Within PBE, a Ga dopant on a Ge site (Ga_Ge) (site 1 of 2) in HfZrGe2O8 [I-4, #82] (1/4 substitution) (remark: doubtful) is found to have a cell spin magnetic moment of 0.999 μB.
Within r²SCAN, Co2TiSnO6 [R3, #146] is found to have a maximum atom-resolved spin moment of 2.617 μB and an energy of mixing ΔE_mix (reference states: CoTiO3 and CoSnO3, both in space group R-3) of 25.45 meV atom⁻¹.
Within LDA, the (100) facet of rutile hafnia [P42/mnm, #136] (slab thickness = 12.1 Å) is found to have a surface formation energy of 1.72 J/m2.
Within SCAN, N substituting for O in Bi2O2S [I4/mmm] (1 in 10) is found to have a cell spin magnetic moment of 1 μB and a maximum atom-resolved spin moment of 0.142 μB.
Within rSCAN, the (001) surface of Li2PtF6 [P42/mnm] (4.6 Å film) is found to have an E_vac − E_VBM of 7.32 eV.
Within LDA, Fe6Co3PdNi2 [Cmmm, #65] is found to have a DOS within ~0.4 eV of E_F of 1.108 states/eV per atom, a spin polarisation of the electronic states near the Fermi level of -26.99 % and a maximum atom-resolved spin moment of 2.546 μB.
InBi [P4/nmm] was studied in PBE, where its DOS within ~0.2 eV of E_F equals 0.266 states/eV per atom.
The (010) surface of HfTiSi2 [P21/m] (5.6 Å film) was studied in PBEsol, where its DOS within ~0.2 eV of E_F equals 0.527 states/eV per atom.
Within PBE, Pt2CdSn [P-6m2, #187] is found to have a length of lattice vector a of 4.145 angstrom and a unit-cell parameter c of 5.603 angstrom.
Within PBEsol, neutral antisite Al on the Ga sublattice (Al_Ga) (site 2 of 2) in Ga2AlBN4 [Pm, #6] (32-atom supercell, elemental reference states) is found to have a formation energy E_f of -1.73 eV.
Within PBE, Cd substituting for Ag (next to 9 Ag and 3 Sn) in Ag2AuSn [P3m1] (25% Cd) is found to have a DOS within ~0.4 eV of E_F of 0.326 states/eV per atom.
The (11-20) facet of MnSb (manganese antimonide) [P63/mmc, #194] (slab thickness = 4.0 Å) was studied in PBEsol, where its net magnetic moment μ equals 1.47 Bohr magnetons per atom.